Simulation summary

According to N12, a Sb_{Se} center in 1T-VSe2 (P-3m1, no. 164) (1/18 substitution) (remark: doubtful: it includes the strain energy of another functional's geometry) has a substitutional energy of 0.81 eV.

At the r2SCAN+D3(BJ)-ATM level, Ge substituting for P (site 3 of 3) in In4P2AsSb (Pmm2) (1 in 8) shows a substitutional energy of 1.17 eV.

According to PBEsol+D3(BJ), a Te_{As} center (site 1 of 3) in gallium aluminum arsenide (Ga4AlAs5) (I-4m2, no. 119) (1/15 substitution) (remark: doubtful: it includes the strain energy of another functional's geometry) has a substitutional energy of 1.11 eV.

According to AM05, a Zr_{Ti} center in titanium palladium silicide (TiPdSi) (Pnma, no. 62) (1/8 substitution) (remark: doubtful: it includes the strain energy of another functional's geometry) has a substitutional energy of -0.34 eV.

According to DFT-HSE06, a N_{S} center (site 2 of 3) in a sheet of Sn2S3Te (1/18 substitution) (remark: doubtful: it includes the strain energy of another functional's geometry) has a substitutional energy of 2.56 eV.

At the PET-MAD-S 1.6 (machine-learned potential) level, a Pb_{Al} center (11-fold site) in δ-Al3Ni2 (P-3m1, no. 164) (1/18 substitution) shows a substitutional energy of 1.83 eV.

At the r2SCAN+SOC level, a Zn_{In} center (site 1 of 3) in intermetallic Ag2In (P-6m2, no. 187) (1/16 substitution) (remark: doubtful: it includes the strain energy of another functional's geometry) shows a substitutional energy of -0.08 eV.

According to DFT-HSE06, Y substituting for Ca in CaTi2O4 (Cmcm) (1 in 6) has a substitutional energy of -0.20 eV.

At the r2SCAN+rVV10 level, a Pt_{Ir} center in sodium lead iridium hydride (NaPbIrH6) (F-43m, no. 216) (1/4 substitution) shows a substitutional energy of 1.47 eV.

At the DFT-HSE06 level, a S_{P} center in ordered chalcopyrite ZnSnP2 (1/16 substitution) (remark: doubtful: it includes the strain energy of another functional's geometry) shows a substitutional energy of 0.57 eV.

According to DFT-HSE06, a P_{As} center in hafnium rhodium arsenide (HfRhAs) (Pnma, no. 62) (1/8 substitution) has a substitutional energy of -0.69 eV.

According to DFT-PBEsol, a Mo_{Sr} center (12-fold site) in n = 2 Ruddlesden–Popper Sr3Ti2O7 (1/12 substitution) has a substitutional energy of 7.73 eV.

According to SevenNet-0 (machine-learned potential), a Fe_{Co} center (12-fold site) in gadolinium cobalt silicide (GdCo9Si2) (I41/amd, no. 141) (1/18 substitution) has a substitutional energy of -0.09 eV.

According to DFT-PBEsol, a Ga_{Al} center in intermetallic FeCu2Al4 (I4/mmm, no. 139) (1/20 substitution) has a substitutional energy of 0.21 eV.

At the vdW-DF-C09 level, an As_{Se} center (site 5 of 5) in Hf4ZrS5Se5 (Cm, no. 8) (1/10 substitution) (remark: doubtful: it includes the strain energy of another functional's geometry) shows a substitutional energy of 2.09 eV.

At the DFT (LDA) level, a Sn_{Ti} center in C15 TiCr2 (1/8 substitution) (remark: doubtful: it includes the strain energy of another functional's geometry) shows a substitutional energy of 0.68 eV.